r2SCAN run on Sc2Ni2Au (space group P4/mbm) finished: average QTAIM atomic volume of Sc = 10.5 Å^3, average QTAIM atomic volume of Ni = 17.1 Å^3, average QTAIM atomic volume of Au = 24.7 Å^3
r2SCAN run on monoclinic La3Co4Zn2 (space group C2/m, No. 12) finished: density of electronic states at εF = 0.66 per eV per atom
r2SCAN+rVV10 run on monoclinic Ba2CePaP4 (space group P2/m, No. 10) finished: enthalpy of formation = -1.46 eV/atom
r2SCAN run on monoclinic Sc2Rh2GaAl3 (space group Cm, No. 8) finished: number of 3d electrons per scandium atom in filled states = 1.7, centroid of the occupied Sc 3d PDOS (EF = 0) = -2.08 eV, number of 4d electrons per rhodium atom in filled states = 8.5, centroid of the occupied Rh 4d PDOS (EF = 0) = -2.89 eV, number of 4s electrons per gallium atom in filled states = 1.1, centroid of the occupied Ga 4s PDOS (EF = 0) = -6.91 eV
r2SCAN run on orthorhombic FrK2PtO2 (space group Pnnm, No. 58) finished: ⟨q_Bader⟩(Fr) = 0.80 e, ⟨q_Bader⟩(K) = 0.80 e, ⟨q_Bader⟩(Pt) = -0.03 e, ⟨q_Bader⟩(O) = -1.18 e
r2SCAN run on Ti3AlB4 (space group Pmmm) (remark: metallic, and in good metals electrons carry most of the heat) finished: electronic contribution to the thermal conductivity at 300 K (Wiedemann–Franz law) = 27 W m⁻¹ K⁻¹, Pugh's ratio B/G = 1.08, longitudinal sound velocity = 10.2 km s⁻¹, shear sound velocity = 6.56 km s⁻¹, Debye sound velocity vD = 7.20 km s⁻¹, Debye temperature = 986 K, κL,min = 2.7 W m⁻¹ K⁻¹
HSE06 run on C14H8N2O4 (space group Pc) finished: calculated minimum direct band gap = 3.24 eV, calculated band gap in the presence of spin-orbit coupling = 2.97 eV
r2SCAN run on orthorhombic Sc5RhPd2 (space group Pbam, No. 55) finished: enthalpy of formation = -0.73 eV/atom